crystal & space group & system & method & film refractive index at 365 nm & extinction coefficient κ of the film at a wavelength of 365 nm \\
\hline
ScMgSbTe & P63mc & gap: own, wavelength: 365, period: 100, width: 30, height: 150 & r2SCAN+rVV10, with independent particles & 3.08 & 2.76 \\